the RPA on a reaction (on r²SCAN's orbitals, with some energies from r²SCAN) run on Cu4Ti3O8 [P2/m], reaction: anode_Li (remark: from its rivals) finished: mean voltage with Li down to 0.05 V by the RPA = 1.12 V